DFT results

Formula; System; Functional; Length of the Cl-Al bond anchoring it to the surface prior to recoil [angstrom]; Initial Bader charge of the Cl recoil atom [e]; Mean Bader charge ⟨q_Al⟩ of its bonding partners before the recoil [e]
initially clean Al(111) surface with Cl at a coverage of 1.2 × 10¹⁴ cm⁻²; recoil ejection of Cl from the surface, kick along the outward normal to the Cl atom, which has 1 Cl-Al bond to the surface and is outermost, 0.83 nm² cell at 0 K; r²SCAN; 2.18; -0.83; 0.83